First-principles data

We ran DFT (r2SCAN) on orthorhombic RuMgB in Cmcm and found that its Ru 4d partial density of states at the Fermi level per eV per Ru atom is 0.42 and its B 2p partial density of states at the Fermi level per eV per B atom is 0.25.

We ran DFT (r2SCAN) on monoclinic Sn₄Pd₂Ni in C2/m and found that its Ni 3d partial density of states at the Fermi level per eV per Ni atom is 0.45, its Pd 4d partial density of states at the Fermi level per eV per Pd atom is 0.18, its Sn 5s partial density of states at the Fermi level per eV per Sn atom is 0.076 and its Sn 5p partial density of states at the Fermi level per eV per Sn atom is 0.39.

We ran DFT (r2SCAN) on TbAgSn in P63mc and found that its Tb 5d partial density of states at the Fermi level per eV per Tb atom is 0.24, its Ag 4d partial density of states at the Fermi level per eV per Ag atom is 0.025, its Sn 5s partial density of states at the Fermi level per eV per Sn atom is 0.003 and its Sn 5p partial density of states at the Fermi level per eV per Sn atom is 0.074.

When TbAuGe in P63mc is calculated with DFT (r2SCAN), the Tb 5d partial density of states at the Fermi level per eV per Tb atom is 0.25, the Au 5d partial density of states at the Fermi level per eV per Au atom is 0.031, the Ge 4s partial density of states at the Fermi level per eV per Ge atom is 0.005 and the Ge 4p partial density of states at the Fermi level per eV per Ge atom is 0.051.

We ran DFT (r2SCAN) on triclinic Fe₅Mn₅C₄ in P1 and found that its Mn 3d partial density of states at the Fermi level per eV per Mn atom is 0.51, its Fe 3d partial density of states at the Fermi level per eV per Fe atom is 0.45 and its C 2p partial density of states at the Fermi level per eV per C atom is 0.16.

When orthorhombic Zn₅MgSc₆ in Immm is calculated with DFT (r2SCAN), the Sc 3d partial density of states at the Fermi level per eV per Sc atom is 1.22 and the Zn 3d partial density of states at the Fermi level per eV per Zn atom is 0.020.

When tetragonal GaPtRhBa₂ in P4/nmm is calculated with DFT (r2SCAN), the Ba 5d partial density of states at the Fermi level per eV per Ba atom is 0.46, the Rh 4d partial density of states at the Fermi level per eV per Rh atom is 0.46, the Pt 5d partial density of states at the Fermi level per eV per Pt atom is 0.051, the Ga 4s partial density of states at the Fermi level per eV per Ga atom is 0.054 and the Ga 4p partial density of states at the Fermi level per eV per Ga atom is 0.48.

When orthorhombic IrOF₂ in Pca2₁ is calculated with r²SCAN+rVV10, the Ir 5d partial density of states at the Fermi level per eV per Ir atom is 0.84, the O 2p partial density of states at the Fermi level per eV per O atom is 0.31 and the F 2p partial density of states at the Fermi level per eV per F atom is 0.14.

We ran DFT (r2SCAN) on YMn5Al7 in Cm and found that its Y 4d partial density of states at the Fermi level per eV per Y atom is 0.56, its Mn 3d partial density of states at the Fermi level per eV per Mn atom is 0.82 and its Al 3p partial density of states at the Fermi level per eV per Al atom is 0.24.

When orthorhombic RuFeY in Imma is calculated with DFT (r2SCAN), the Y 4d partial density of states at the Fermi level per eV per Y atom is 0.45, the Fe 3d partial density of states at the Fermi level per eV per Fe atom is 0.68 and the Ru 4d partial density of states at the Fermi level per eV per Ru atom is 0.73.

When orthorhombic Zn₂V in Cmcm is calculated with DFT (r2SCAN), the V 3d partial density of states at the Fermi level per eV per V atom is 0.68 and the Zn 3d partial density of states at the Fermi level per eV per Zn atom is 0.008.

When monoclinic Pd₄Mg₇Ca₃ in C2/m is calculated with DFT (r2SCAN), the Ca 3d partial density of states at the Fermi level per eV per Ca atom is 0.47 and the Pd 4d partial density of states at the Fermi level per eV per Pd atom is 0.10.

When tetragonal MnCoN₂ in I4̄2d is calculated with DFT (r2SCAN), the Co 3d partial density of states at the Fermi level per eV per Co atom is 0.56, the Mn 3d partial density of states at the Fermi level per eV per Mn atom is 0.24 and the N 2p partial density of states at the Fermi level per eV per N atom is 0.11.

We ran DFT (r2SCAN) on orthorhombic Ag₂Ir₂La₅ in Cmce and found that its La 5d partial density of states at the Fermi level per eV per La atom is 1.28, its La 4f partial density of states at the Fermi level per eV per La atom is 0.12, its Ir 5d partial density of states at the Fermi level per eV per Ir atom is 0.24 and its Ag 4d partial density of states at the Fermi level per eV per Ag atom is 0.060.

We ran DFT (r2SCAN) on La2TiPt3Si4 in P-4m2 and found that its La 5d partial density of states at the Fermi level per eV per La atom is 0.39, its La 4f partial density of states at the Fermi level per eV per La atom is 0.060, its Ti 3d partial density of states at the Fermi level per eV per Ti atom is 1.03, its Pt 5d partial density of states at the Fermi level per eV per Pt atom is 0.19 and its Si 3p partial density of states at the Fermi level per eV per Si atom is 0.22.

When Pd4CuGaP in P4/mmm is calculated with DFT (r2SCAN), the Pd 4d partial density of states at the Fermi level per eV per Pd atom is 0.27, the Cu 3d partial density of states at the Fermi level per eV per Cu atom is 0.091, the Ga 4s partial density of states at the Fermi level per eV per Ga atom is 0.040, the Ga 4p partial density of states at the Fermi level per eV per Ga atom is 0.41 and the P 3p partial density of states at the Fermi level per eV per P atom is 0.42.

When tetragonal Co₂LaAs₂ in P4/nmm is calculated with DFT (r2SCAN), the La 5d partial density of states at the Fermi level per eV per La atom is 0.44, the La 4f partial density of states at the Fermi level per eV per La atom is 0.088, the Co 3d partial density of states at the Fermi level per eV per Co atom is 0.74, the As 4s partial density of states at the Fermi level per eV per As atom is 0.022 and the As 4p partial density of states at the Fermi level per eV per As atom is 0.22.

We ran DFT (r2SCAN) on La2IrSi2 in C2/m and found that its La 5d partial density of states at the Fermi level per eV per La atom is 0.87, its La 4f partial density of states at the Fermi level per eV per La atom is 0.090, its Ir 5d partial density of states at the Fermi level per eV per Ir atom is 0.51 and its Si 3p partial density of states at the Fermi level per eV per Si atom is 0.47.

When tetragonal AlCoY₂ in P4/mmm is calculated with DFT (r2SCAN), the Y 4d partial density of states at the Fermi level per eV per Y atom is 0.43, the Co 3d partial density of states at the Fermi level per eV per Co atom is 0.15 and the Al 3p partial density of states at the Fermi level per eV per Al atom is 0.28.

When K2AgCuCl6 in C2/m is calculated with r²SCAN+U+rVV10, the Ag 4d partial density of states at the Fermi level per eV per Ag atom is 0.33, the Cu 3d partial density of states at the Fermi level per eV per Cu atom is 0.099 and the Cl 3p partial density of states at the Fermi level per eV per Cl atom is 0.14.

We ran DFT (r2SCAN) on tetragonal PdCa₂SrBa in P4/mmm and found that its Ba 5d partial density of states at the Fermi level per eV per Ba atom is 0.79, its Sr 4d partial density of states at the Fermi level per eV per Sr atom is 0.83, its Ca 3d partial density of states at the Fermi level per eV per Ca atom is 0.36 and its Pd 4d partial density of states at the Fermi level per eV per Pd atom is 0.047.

When D023 InPd₃ is calculated with DFT (r2SCAN), the Pd 4d partial density of states at the Fermi level per eV per Pd atom is 0.15, the In 5s partial density of states at the Fermi level per eV per In atom is 0.085 and the In 5p partial density of states at the Fermi level per eV per In atom is 0.13.

We ran DFT (r2SCAN) on tetragonal Cu₅Pd₄Ni₄ in I4/m and found that its Ni 3d partial density of states at the Fermi level per eV per Ni atom is 1.31, its Pd 4d partial density of states at the Fermi level per eV per Pd atom is 0.42 and its Cu 3d partial density of states at the Fermi level per eV per Cu atom is 0.16.

We ran DFT (r2SCAN) on monoclinic Zr₅LiP₆ in C2/m and found that its Zr 4d partial density of states at the Fermi level per eV per Zr atom is 0.59 and its P 3p partial density of states at the Fermi level per eV per P atom is 0.13.

We ran DFT (r2SCAN) on hexagonal AlAuTi in P6₃/mmc and found that its Ti 3d partial density of states at the Fermi level per eV per Ti atom is 1.25, its Au 5d partial density of states at the Fermi level per eV per Au atom is 0.11 and its Al 3p partial density of states at the Fermi level per eV per Al atom is 0.19.

We ran DFT (r2SCAN) on orthorhombic SnPd₂Y₂ in Immm and found that its Y 4d partial density of states at the Fermi level per eV per Y atom is 0.50, its Pd 4d partial density of states at the Fermi level per eV per Pd atom is 0.10, its Sn 5s partial density of states at the Fermi level per eV per Sn atom is 0.017 and its Sn 5p partial density of states at the Fermi level per eV per Sn atom is 0.27.

When tetragonal Zn₂Rh₃Fe in P4/mmm is calculated with DFT (r2SCAN), the Fe 3d partial density of states at the Fermi level per eV per Fe atom is 0.14, the Rh 4d partial density of states at the Fermi level per eV per Rh atom is 0.33 and the Zn 3d partial density of states at the Fermi level per eV per Zn atom is 0.015.

We ran DFT (r2SCAN) on trigonal Mn₅S₆ in P3̄1c and found that its Mn 3d partial density of states at the Fermi level per eV per Mn atom is 0.25 and its S 3p partial density of states at the Fermi level per eV per S atom is 0.30.

When cubic MnMoNbTi in F4̄3m is calculated with DFT (r2SCAN), the Ti 3d partial density of states at the Fermi level per eV per Ti atom is 0.99, the Nb 4d partial density of states at the Fermi level per eV per Nb atom is 0.76, the Mo 4d partial density of states at the Fermi level per eV per Mo atom is 0.49 and the Mn 3d partial density of states at the Fermi level per eV per Mn atom is 1.39.

We ran DFT (r2SCAN) on triclinic Au₇Ag₄Ge in P1̄ and found that its Ag 4d partial density of states at the Fermi level per eV per Ag atom is 0.042, its Au 5d partial density of states at the Fermi level per eV per Au atom is 0.087, its Ge 4s partial density of states at the Fermi level per eV per Ge atom is 0.10 and its Ge 4p partial density of states at the Fermi level per eV per Ge atom is 0.47.

We ran r²SCAN+rVV10 on monoclinic Ag₄Te₃Se₂ in C2/m and found that its Ag 4d partial density of states at the Fermi level per eV per Ag atom is 0.088, its Te 5s partial density of states at the Fermi level per eV per Te atom is 0.007, its Te 5p partial density of states at the Fermi level per eV per Te atom is 0.33 and its Se 4p partial density of states at the Fermi level per eV per Se atom is 0.35.

We ran r²SCAN+rVV10 on orthorhombic La₄CaSb₅ in Immm and found that its Ca 3d partial density of states at the Fermi level per eV per Ca atom is 0.20, its La 5d partial density of states at the Fermi level per eV per La atom is 0.18, its La 4f partial density of states at the Fermi level per eV per La atom is 0.097, its Sb 5s partial density of states at the Fermi level per eV per Sb atom is 0.003 and its Sb 5p partial density of states at the Fermi level per eV per Sb atom is 0.68.